PBEsol+DMFT run on tetragonal Co₂HfSi₂ (#139), strained +2.4% in shear between [100] and [001] finished: largest paramagnetic-state d-shell local moment at long times = 0.119 μB, instantaneous d-shell moment (maximum over sites) = 1.347 μB, quasiparticle mass enhancement = 1.235
r2SCAN meta-GGA run on monoclinic AgHg₂InSeS₃ (#8) finished: cell volume per atom = 26.1 Å³ per atom